HSE06 + SOC run on Sc2SiS (R-3m) finished: intrinsic Seebeck coefficient at 300 K = -4 μV K⁻¹, intrinsic Seebeck coefficient at 600 K = -8 μV K⁻¹, intrinsic Seebeck coefficient at 900 K = -12 μV K⁻¹
HSE06 + SOC run on ClF6Na3Sn2 (No. 167), p-type carriers finished: 600 K Seebeck coefficient when doped to 1e+18 carriers per cubic centimeter = 742 μV K⁻¹, 600 K Seebeck coefficient when doped to 1e+19 carriers per cubic centimeter = 544 μV K⁻¹, 600 K Seebeck coefficient when doped to 1e+20 carriers per cubic centimeter = 345 μV K⁻¹, 600 K Seebeck coefficient when doped to 1e+21 carriers per cubic centimeter = 148 μV K⁻¹
r2SCAN+rVV10 and r2SCAN run on orthorhombic S2Si (No. 72) finished: frequency of the most intense Raman mode = 433 cm^-1, percentage of the total Raman spectral area in the strongest line = 51, absolute Raman efficiency of the dominant peak = 660 ×10⁻⁹ per cm per sr, combined scattering efficiency of all Raman-active modes = 1300 ×10⁻⁹ per cm per sr, mean optical dielectric constant = 3.93
HSE06 + SOC run on pseudocubic P4Si3 (No. 215), p-type carriers finished: maximum power factor divided by relaxation time at 300 K = 47 ×10¹⁰ W/(m K² s), maximum power factor divided by relaxation time at 600 K = 120 ×10¹⁰ W/(m K² s), maximum power factor divided by relaxation time at 900 K = 190 ×10¹⁰ W/(m K² s)